- zinc-blende GaAs (F$\bar{4}$3m, cubic), gallium-on-arsenic antisite paired with a substitutional boron impurity at the gallium site (Ga$_\text{As}$–B$_\text{Ga}$), charge -1, spin 1/2, about Cs symmetry, nucleus: As with 4 Ga at 2.45 to 2.46 Å, 4.1 Å from the atom with the most spin, mean of 2 alike: r²SCAN on HSE06 geometries (remark: rough, as it's sensitive to the k-mesh) arsenic-75 quadrupolar coupling constant C$_Q$ -15.4 MHz